With r²SCAN, we obtain for ScBaSe2 (R-3m) a density of 5.266 g/cm³, a mean distance to the nearest neighbour of 2.903 Å, a lattice constant a of 4.137 Å, a lattice constant c of 21.71 Å and a mean distance from the Ba site to its 6 nearest neighbours of 3.223 Å.

Calculations on OsLaNaH6 (F-43m) with PET-MAD-S 1.6 (machine-learned potential) yield a lowest optical phonon at the zone centre (negative if imaginary) of 133.7 cm⁻¹.